{"compound": "magnesium iodide", "space_group": "#137", "method": "DD-RSH-CAM with spin-orbit coupling", "calculated DD-RSH-CAM direct–fundamental gap difference E_g,dir − E_g [eV]": 0.00}
{"compound": "Ruddlesden-Popper cesium tetrachlorocadmate", "method": "DD-RSH-CAM with spin-orbit coupling", "calculated DD-RSH-CAM direct–fundamental gap difference E_g,dir − E_g [eV]": 0.38}
{"compound": "ordered CsI0.25Cl0.75", "space_group": "#229", "method": "DD-RSH-CAM with spin-orbit coupling", "calculated DD-RSH-CAM direct–fundamental gap difference E_g,dir − E_g [eV]": 0.00}
{"compound": "rock-salt cesium chloride", "space_group": "#225", "method": "DD-RSH-CAM with spin-orbit coupling", "calculated DD-RSH-CAM direct–fundamental gap difference E_g,dir − E_g [eV]": 0.08}
{"compound": "2H-cadmium iodide", "method": "DD-RSH-CAM with spin-orbit coupling", "calculated DD-RSH-CAM direct–fundamental gap difference E_g,dir − E_g [eV]": 0.35}
{"compound": "pyroxene CaZnGe2O6", "method": "DD-RSH-CAM with spin-orbit coupling", "calculated DD-RSH-CAM direct–fundamental gap difference E_g,dir − E_g [eV]": 0.26}
{"compound": "MgAl2Se2S2", "space_group": "R-3m", "method": "DD-RSH-CAM with spin-orbit coupling", "calculated DD-RSH-CAM direct–fundamental gap difference E_g,dir − E_g [eV]": 1.03}
{"compound": "bismuth orthoborate", "space_group": "#14", "method": "DD-RSH-CAM with spin-orbit coupling", "calculated DD-RSH-CAM direct–fundamental gap difference E_g,dir − E_g [eV]": 0.04}